First-principles data

Sc3As2Te in I4/mmm by DFT (r2SCAN) → ΔHf -1.49 eV/atom
HgGa4Sb4Te in R3m by DFT (r2SCAN) → ΔHf -0.22 eV/atom
BiSb2Te3 in P-3m1 by hybrid DFT (HSE06) → ΔHf -0.15 eV/atom
Ti2TaCo in Fm-3m by r²SCAN+rVV10 → ΔHf 0.06 eV/atom
Mg5Sn2 in P42/mnm by r²SCAN+rVV10 → ΔHf -0.06 eV/atom
MgZrBi in P4/nmm by r²SCAN+rVV10 → ΔHf -0.23 eV/atom
HfMoN2 in P63/mmc by DFT (r2SCAN) → ΔHf -0.87 eV/atom
alpha-cesium perrhenate by DFT (r2SCAN) → ΔHf -2.05 eV/atom [lab value: CsReO4 (Pnma): formation enthalpy -1076 kJ/mol, or -1.859 eV/atom (298 K)]
Cr3GaN in P-4m2 by DFT (r2SCAN) → ΔHf -0.35 eV/atom
V6MnGe in P4/mmm by DFT (r2SCAN) → ΔHf -0.17 eV/atom
ScRu3Al2 in Cmmm by DFT (r2SCAN) → ΔHf -0.65 eV/atom
ZnIn2SnP4 in I-42m by DFT (r2SCAN) → ΔHf -0.32 eV/atom
Ge4SeS3 in P-1 by r²SCAN+D4 → ΔHf -0.27 eV/atom
delta1-lithium zinc phosphate by DFT (r2SCAN) → ΔHf -2.33 eV/atom
SiS (silicon monosulfide) in Pnma by vdW-DF-cx → ΔHf -0.32 eV/atom
Y2CuO4 in Cmce by r²SCAN+U → ΔHf -3.04 eV/atom
GaTaO4 (gallium tantalate) in C2/m by DFT (r2SCAN) → ΔHf -2.68 eV/atom
Bi2MgMnO6 in P21/c by DFT (r2SCAN) → ΔHf -1.85 eV/atom
Ti4CuGa5 in P4/m by DFT (r2SCAN) → ΔHf -0.45 eV/atom
InSb2S3 in P-3m1 by r²SCAN+rVV10 → ΔHf -0.39 eV/atom
Nb2Mn3Co in P63/mmc by DFT (r2SCAN) → ΔHf -0.08 eV/atom
CaTe3O8 in P42/m by DFT (r2SCAN) → ΔHf -1.52 eV/atom
Ag2ZnMnO4 in P2/m by r²SCAN+U → ΔHf -1.24 eV/atom
InO(OH) (indium oxyhydroxide) in Pmn21 by DFT (r2SCAN) → ΔHf -1.57 eV/atom